a-Si3N4 with 4.3 NH2/nm² and 4.3 NH/nm², reaction N-H* + Ru(EtCp)(NC4H4) → N-Ru(EtCp)* + pyrrole (Ru(EtCp)(NC4H4) = (ethylcyclopentadienyl)(pyrrolyl)ruthenium) at a full inhibitor layer of acetylacetone (enol) (bound by Hacac + NH2* → C5H7O2* + NH3; 3.4 per nm²), less one molecule per cell,, 1.16 nm² cell / optB88-vdW//r2SCAN+rVV10 (remark: not checked against measurements; its edge-sharing tetrahedra may be unusually reactive; one patch of a glass that a learned potential made; the slab has a lower form) / transition-state energy relative to the separated reactants 1.31 eV / activation barrier relative to the adsorbed state 2.39 eV / increase in TS energy caused by the inhibitor, relative to the uninhibited surface, each at its best site 1.27 eV / ΔE_r for forming the adsorbed products from the non-interacting reactants 0.84 eV / ΔE_rxn (separated reactants → separated products) 1.68 eV
native oxide of tungsten, modeled as amorphous WO3 with 4.1 OH per nm², reaction O-H* + MoO2Cl2 → O-MoO2Cl* + HCl at a full inhibitor layer of (dimethylamino)trimethylsilane (bound by SiMe3(NMe2) + H* → SiC3H9* + C2H7N; 2.7 per nm²), less one molecule per cell,, 1.46 nm² cell / HSE06-D3(BJ)//r2SCAN+rVV10 (remark: not checked against measurements; one patch of a glass that a learned potential made) / transition-state energy relative to the separated reactants 0.71 eV / activation barrier relative to the adsorbed state 1.60 eV / increase in TS energy caused by the inhibitor, relative to the uninhibited surface, each at its best site 1.03 eV / ΔE_r for forming the adsorbed products from the non-interacting reactants 0.26 eV / ΔE_rxn (separated reactants → separated products) 0.60 eV
amorphous SiO2 with 4.1 OH/nm², reaction O-H* + MoCl5 → O-MoCl4* + HCl at a full inhibitor layer of tris(dimethylamino)(methyl)silane (bound by SiMe(NMe2)3 + H* → SiC5H15N2* + C2H7N; 1.4 per nm²), less one molecule per cell,, 1.45 nm² cell / rev-vdW-DF2//r2SCAN+rVV10 (remark: not checked against measurements; one patch of a glass that a learned potential made; the slab has a lower form) / transition-state energy relative to the separated reactants -0.40 eV / activation barrier relative to the adsorbed state 0.72 eV / increase in TS energy caused by the inhibitor, relative to the uninhibited surface, each at its best site -0.09 eV / ΔE_r for forming the adsorbed products from the non-interacting reactants -0.58 eV / ΔE_rxn (separated reactants → separated products) -0.24 eV
clean ruthenium (0001) surface, reaction RuO4 → RuO3* + O* at a full inhibitor layer of hexanethiol (bound by HexSH → C6H13S* + ½ H2; 5.7 per nm²), less one molecule per cell,, 1.57 nm² cell / r2SCAN+rVV10 (remark: not checked against measurements; an unconfirmed saddle) / transition-state energy relative to the separated reactants -4.21 eV / activation barrier relative to the adsorbed state 0.03 eV / increase in TS energy caused by the inhibitor, relative to the uninhibited surface, each at its best site 1.06 eV
amorphous Al2O3 with 7.2 OH/nm², reaction Mo(CO)6 → Mo(CO)5* + CO at a full inhibitor layer of pivalic acid (bound by tBuCOOH + OH* → C5H9O2* + H2O; 3.6 per nm²), less one molecule per cell,, 1.11 nm² cell / optB88-vdW//r2SCAN+rVV10 (remark: not checked against measurements; one patch of a glass that a learned potential made; the slab has a lower form) / transition-state energy relative to the separated reactants 1.18 eV / activation barrier relative to the adsorbed state 1.89 eV / ΔE_r for forming the adsorbed products from the non-interacting reactants 1.11 eV / ΔE_rxn (separated reactants → separated products) 1.00 eV
clean copper (111) surface, reaction Ru(dmbd)(CO)3 → Ru(CO)3* + dmbd* (Ru(dmbd)(CO)3 = tricarbonyl(2,3-dimethylbutadiene)ruthenium) at a full inhibitor layer of butylphosphonic acid (bound by BuPO3H2 → PC4H10O3* + ½ H2; 5.4 per nm²), less one molecule per cell,, 1.48 nm² cell / r2SCAN+rVV10 (remark: not checked against measurements; a surface atom is drawn up, over an unknown barrier; from a constrained structure, not a true saddle; the inhibitors move aside, over an unknown barrier; the reference layer relaxed to a lower form) / transition-state energy relative to the separated reactants 3.49 eV / activation barrier relative to the adsorbed state 3.99 eV
amorphous phase of Hf2Si2O5N2, reaction Hf-N + H2O → Hf-OH + H-N of one molecule with one Hf-N bond, mean over 3 typical bonds / r2SCAN+rVV10 (remark: barely checked against measurements; a learned potential made the glass; probably about 0.2 eV too low, to judge by coupled cluster on molecules; the search is unsure in glasses with a metal; many such bonds gave no path; at some sites the attacked bond doesn't fully break; at some sites a higher saddle may lie on the way) / transition-state energy relative to the gas-phase molecule and pristine glass 0.68 eV
clean tungsten (110) surface, reaction Ru(PhEt)(Et-chd) → C16H21Ru* + H* (by C-H scission; Ru(PhEt)(Et-chd) = (1-ethyl-1,4-cyclohexadiene)(ethylbenzene)ruthenium), 1.13 nm² cell / optB88-vdW//r2SCAN+rVV10 (remark: r2SCAN+rVV10 missed its lab check on barriers; crowded by its periodic images) / transition-state energy relative to the separated reactants -4.30 eV
TiN(100) (clean surface), reaction Ru(EtCp)2 → C14H17Ru* + H* (by C-H scission, on the surface's metal atoms; Ru(EtCp)2 = bis(ethylcyclopentadienyl)ruthenium) at a full inhibitor layer of benzotriazole (bound by benzotriazole → C6H4N3* + ½ H2; 5.0 per nm²), less one molecule per cell,, 1.78 nm² cell / r2SCAN+rVV10 (remark: not checked against measurements; from a constrained structure, not a true saddle) / transition-state energy relative to the separated reactants 3.02 eV / activation barrier relative to the adsorbed state 3.70 eV / increase in TS energy caused by the inhibitor, relative to the uninhibited surface, each at its best site 2.69 eV
amorphous Si40C44H60 (SiC:H, [H] = 42 at.%), reaction Si-CH3 + HF → Si-F + CH4 of one molecule with one Si-CH3 bond, at one 1.89 Å bond picked for a low product, with the attacked Si bonded to 4 C, and the leaving C to 3 H and 1 Si at angles of 104°, 109° and 122° to the bond / PBE0-D3(BJ) on r2SCAN+rVV10 geometries (remark: barely checked against measurements; the glass is a bond-switching model; probably about 0.2 eV too low, to judge by coupled cluster on molecules) / transition-state energy relative to the gas-phase molecule and pristine glass 1.64 eV / E_act with respect to the molecule's most favorable state next to the bond 2.00 eV
clean cobalt (0001) surface, reaction [C6H5N]H* + Ru(EtCp)2 → [C6H5N]Ru(EtCp)* + EtCpH (Ru(EtCp)2 = bis(ethylcyclopentadienyl)ruthenium) at a full inhibitor layer of aniline (bound by aniline → C6H6N* + ½ H2; 2.0 per nm²), less one molecule per cell,, 1.47 nm² cell / rev-vdW-DF2//r2SCAN+rVV10 (remark: not checked against measurements) / transition-state energy relative to the separated reactants 1.43 eV / activation barrier relative to the adsorbed state 2.30 eV / ΔE_r for forming the adsorbed products from the non-interacting reactants 0.85 eV / ΔE_rxn (separated reactants → separated products) -0.44 eV
amorphous HfO2 with 6.7 OH/nm², reaction O-H* + Ru(EtCp)2 → O-Ru(EtCp)* + EtCpH (Ru(EtCp)2 = bis(ethylcyclopentadienyl)ruthenium) at a full inhibitor layer of (dimethylamino)trimethylsilane (bound by SiMe3(NMe2) + H* → SiC3H9* + C2H7N; 2.5 per nm²), 1.19 nm² cell / HSE06-D3(BJ)//r2SCAN+rVV10 (remark: not checked against measurements; an unconfirmed saddle; one patch of a glass that a learned potential made) / transition-state energy relative to the separated reactants 2.38 eV / activation barrier relative to the adsorbed state 3.39 eV / increase in TS energy caused by the inhibitor, relative to the uninhibited surface, each at its best site 1.66 eV
bare C54-TiSi2(001), reaction Hf(NMe2)4 → Hf(NMe2)3* + NMe2* (Hf(NMe2)4 = tetrakis(dimethylamido)hafnium) at a full inhibitor layer of aniline (bound by aniline → C6H6N* + H*; 4.5 per nm²), 1.57 nm² cell / rev-vdW-DF2//r2SCAN+rVV10 (remark: not checked against measurements; from a constrained structure, not a true saddle; other bonds change too; the slab has a lower form) / transition-state energy relative to the separated reactants 4.38 eV / activation barrier relative to the adsorbed state 4.91 eV / increase in TS energy caused by the inhibitor, relative to the uninhibited surface, each at its best site 6.99 eV
clean molybdenum (110) surface, reaction Ru(tmm)(CO)3 → C7H5O3Ru* + H* (by C-H scission; Ru(tmm)(CO)3 = tricarbonyl(trimethylenemethane)ruthenium) at a full inhibitor layer of ethanol (bound by EtOH → C2H5O* + ½ H2; 5.9 per nm²), less one molecule per cell,, 1.54 nm² cell / rev-vdW-DF2//r2SCAN+rVV10 (remark: not checked against measurements; a lower path may exist; the inhibitors move aside, over an unknown barrier; the reference layer relaxed to a lower form; the top may be a constrained point on the way into the layer) / transition-state energy relative to the separated reactants 0.62 eV / increase in TS energy caused by the inhibitor, relative to the uninhibited surface, each at its best site 5.23 eV
w-CoO(0001) with a bridging OH density of 5.7 × 10¹⁴ cm⁻² (Co native oxide model), reaction HfCl4 → HfCl3* + Cl* at a full inhibitor layer of acetic acid (bound by AcOH + OH* → C2H3O2* + H2O; 5.7 per nm²), 1.40 nm² cell / HSE06-D3(BJ)//r2SCAN+rVV10 (remark: not checked against measurements; an unconfirmed saddle) / transition-state energy relative to the separated reactants 0.56 eV / activation barrier relative to the adsorbed state 1.12 eV / increase in TS energy caused by the inhibitor, relative to the uninhibited surface, each at its best site 3.53 eV
Si30B8O72 model of borosilicate glass with four B for every 15 Si, reaction Si-O + HF → Si-F + H-O of one molecule with one Si-O bond, at one 1.63 Å bond picked as typical, with the attacked Si bonded to 4 O, and the leaving O to 2 Si at an angle of 124° to the bond / PBE0-D3(BJ) on r2SCAN+rVV10 geometries (remark: barely checked against measurements; the glass is a bond-switching model; probably about 0.2 eV too low, to judge by coupled cluster on molecules; the highest of 2 saddles) / transition-state energy relative to the gas-phase molecule and pristine glass 1.06 eV / E_act with respect to the molecule's most favorable state next to the bond 1.42 eV